First-principles data

* ordered K₀.₅Na₀.₅H₂N [Pm, No. 6]: LDA (remark: doubtful) length of lattice vector a 4.385 Å
* NNa₂PPb [P4/mmm, No. 123]: PET-OMat-S (machine-learned potential) G_VRH 21.78 GPa, E_VRH 55.15 GPa, stiffness matrix element C11 81.66 GPa, stiffness matrix element C12 3.61 GPa, stiffness matrix element C13 22.98 GPa, stiffness matrix element C33 98.34 GPa
* AlGaInP₃ [Cm, No. 8], +0.8% biaxial strain in the (100) plane: PBE0@PBE calculated direct band gap 3.007 eV
* AsNiSe₃ [C2/m, No. 12], +3% shear strain between [100] and [010]: rev-vdW-DF2 mean distance to the closest neighbouring atom 2.438 Å, distance from selenium to the closest atom in its first coordination shell 2.399 Å, first-shell Se bond distance (max.) 2.678 Å
* N₈Si₃Zr₃ [R3, No. 146], -0.8% uniaxial strain along [0001]: SevenNet-l3i5 (machine-learned potential) mean atomic volume 11.9 Å³ per atom
* MoN₂Nb [P4/mmm, No. 123]: PBEsol ρ 8.852 g/cm3, mean distance to the closest neighbouring atom 2.166 Å, length of lattice vector a 3.064 Å, lattice parameter c 4.332 Å, mean distance between the molybdenum site and the 6 closest atoms 2.167 Å
* ordered W₀.₅Mo₀.₅PAs [Cm, No. 8], +2% biaxial strain in the (100) plane, other dimensions held: r2SCAN calculated energy gap 0.00 eV
* inverse perovskite CInTi₃: PBEsol mean atomic volume 14.8 Å³ per atom
* In₂N₃Sc [P3m1, No. 156]: HSE06 calculated direct band gap 1.702 eV
* LaNiSi [I41md], -3% biaxial strain in the (001) plane: r2SCAN mean atomic volume 19.8 Å³ per atom
* AlInGa6Sb8 [F-43m], +2% biaxial strain in the (110) plane: PET-OMat-S (machine-learned potential) strain energy 6.909 meV atom⁻¹, average in-plane stress (tensile positive) 1.756 GPa
* Al₂AsIn₄N₄P [Cm, No. 8]: LDA E_form -0.37 eV per atom